First-principles data

DFT-PBEsol gives the band of the rock of CH3 bonded to Si (mixed with the symmetric Si-O stretch of O bonded to two Si; the highest in wavenumber of 3 such; 2 modes per cell) at the reacting site after the step O-H* + O-SiMe2(NMe2)* → (O)2SiMe2* + HNMe2 (earlier: SiMe2(NMe2)2 binds at O-H and loses NMe2 as HNMe2) on amorphous SiO2 with 4.1 OH per nm² (1.5 nm² cell) (remark: such values missed their lab check in r2SCAN+rVV10; one small patch, and a learned potential made the glass; the product may have lower forms) a harmonic vibrational frequency (intensity-weighted average) of 849 cm^-1.